Calculated properties

C-type Sc2O3, Pb replacing Sc, Wyckoff 8a site, 6-fold coordinated by O, mean neighbour distance 2.12 Å | HSE06 | nearest-neighbor Pb-O distance (charge state +1): 2.15 Å | distance of the Pb atom from the lattice site, charge +1: 0.00 Å | nearest-neighbor Pb-O distance (charge state -1): 2.42 Å | distance of the Pb atom from the lattice site, charge -1: 0.03 Å
HfSiO4 (I41/amd), Pb on Si's site | HSE06 (remark: this charge state isn't settled) | nearest-neighbor Pb-O distance (charge state -2): 2.13 Å | distance of the Pb atom from the lattice site, charge -2: 0.62 Å